Simulation summary

Crystal & Space group & Functional & Volume per atom [Å^3/atom] \\
\hline
triclinic Pb₅O₂F₆ & #1 & PBE & 22.2 \\